When a film of Im-3m Na(100) on Im-3m Li(100) is calculated with r2SCAN+rVV10, the W_sep is 0.535 J m-2, the shortest distance across the interface is 2.94 Å and the work function difference (Na minus Li) is -0.361 eV.

When a film of P63/mmc PtSb(10-10) on P63/mmc Hf(0001) is calculated with r2SCAN+rVV10, the W_sep is 3.29 J m-2, the shortest distance across the interface is 2.65 Å and the work function difference (PtSb minus Hf) is 0.0304 eV.